First-principles data

Calculations on orthorhombic Na4Au2PSb (space group Amm2) with DFT-PBEsol yield a computed smallest direct gap of 0.244 eV.
With MACE-MPA-0 (machine-learned potential), we obtain for tetragonal Mg5Ni (space group P4/mmm) a lowest optical phonon frequency at Γ (imaginary shown as negative) of 88.08 cm-1.
With DFT (r2SCAN), we obtain for tetragonal Sn2MnO4 (space group P42/mbc) (remark: not the ground state) a computed band gap of 0.00 eV.
Calculations on rhombohedral elemental bismuth (space group R-3m) (-0.8% biaxial strain in the (11-20) plane) with DFT (r2SCAN) yield an out-of-plane strain ε⊥ for the (11-20) orientation of 0.576 %.